{"compound": "Ruddlesden–Popper Sr3V2O7", "system": "u: 3.8, j: 0.52, bands: r2scan, kelvin: 600", "method": "r²SCAN+DMFT on the frontier bands at 600 K with U = 3.8 eV and J = 0.52 eV", "instantaneous local moment √⟨m_z²⟩ from DMFT for the frontier bands [μ_B]": 1.01}
{"compound": "Cs2VP4O13", "space_group": "I4mm", "method": "r²SCAN+DMFT on the frontier bands at 600 K", "instantaneous local moment √⟨m_z²⟩ from DMFT for the frontier bands [μ_B]": 1}
{"compound": "cesium ruthenate (Cs2RuO4)", "space_group": "Pnma", "system": "bands: r2scan, kelvin: 600", "method": "r²SCAN+DMFT on the frontier bands at 600 K", "instantaneous local moment √⟨m_z²⟩ from DMFT for the frontier bands [μ_B]": 1.99}
{"compound": "K2VO3", "space_group": "Cmcm", "method": "r²SCAN+DMFT on the frontier bands at 600 K", "instantaneous local moment √⟨m_z²⟩ from DMFT for the frontier bands [μ_B]": 1}
{"compound": "Mg4VO5", "space_group": "C2/m", "system": "bands: r2scan, kelvin: 600", "method": "r²SCAN+DMFT on the frontier bands at 600 K", "instantaneous local moment √⟨m_z²⟩ from DMFT for the frontier bands [μ_B]": 2.99}
{"compound": "Ca2VO3", "space_group": "P-3m1", "method": "r²SCAN+DMFT on the frontier bands at 600 K", "instantaneous local moment √⟨m_z²⟩ from DMFT for the frontier bands [μ_B]": 2.98}
{"compound": "GeV2O6", "space_group": "P-1", "method": "r²SCAN+DMFT on the frontier bands at 600 K", "instantaneous local moment √⟨m_z²⟩ from DMFT for the frontier bands [μ_B]": 1}
{"compound": "Ga4VO8", "space_group": "C2/m", "system": "u: 3.7, j: 0.46, bands: r2scan, kelvin: 600", "method": "r²SCAN+DMFT on the frontier bands at 600 K with U = 3.7 eV and J = 0.46 eV", "instantaneous local moment √⟨m_z²⟩ from DMFT for the frontier bands [μ_B]": 1}
{"compound": "SrV2O5", "space_group": "Pmmn", "method": "r²SCAN+DMFT on the frontier bands at 600 K", "instantaneous local moment √⟨m_z²⟩ from DMFT for the frontier bands [μ_B]": 0.99}